Calculated properties

Compound; Symmetry; System; Method; Result
monoclinic benzene (C6H6); P21/c; at 1 GPa; mBEEF; calculated smallest direct gap 4.685 eV
Ca2ZnSn2; C2/m; -; r²SCAN+SOC; formation energy -0.62 eV/atom